{"compound": "CaAg2 intermetallic", "space_group": "Imma", "system": "(101) face, 2 Ag termination above Ca", "method": "r2SCAN", "workfunction [eV]": 3.94}
{"compound": "Sr2IrPd3Sn4 intermetallic", "space_group": "P-4m2", "system": "(101) face, 2 Sr termination above IrSn", "method": "r2SCAN", "workfunction [eV]": 2.29}
{"compound": "ordered W0.75Mo0.25", "space_group": "Fm-3m", "system": "(100) face, half a layer of WMo termination above 2 W", "method": "r2SCAN", "workfunction [eV]": 3.82}
{"compound": "L21 Cu2MnAl", "system": "(111) face, half a layer of Cu termination above Mn", "method": "r2SCAN", "workfunction [eV]": 3.92}